First-principles data

Ge, Fe_{i}, charge state 0, 2 unpaired spins | r²SCAN | d_Fe–Ge (4 nearest Ge) 2.49 Å | Fe–Ge distance (5th to 10th nearest Ge atoms) 2.87 Å